Simulation summary

According to r²SCAN, an O atom (bonded to 1 In, 1 Ga and 1 Zn; 3.40 Å from the defect) at an O vacancy (charge 0; the missing O was bonded to 1 In, 1 Ga and 2 Zn; nearest metals In at 1.7 Å, Zn at 1.9 Å, Zn at 2.1 Å, Ga at 2.6 Å and In at 3.3 Å) in InGaZnO4 with an amorphous structure (remark: not checked against measurements; a learned potential made the glass; with the core hole its sign may differ) has an initial-state ΔBE(O 1s) vs. the O mean in the defect-free film of -0.46 eV and an O 1s binding energy shift without final-state effects, relative to the same atom in the absence of the defect of -0.18 eV.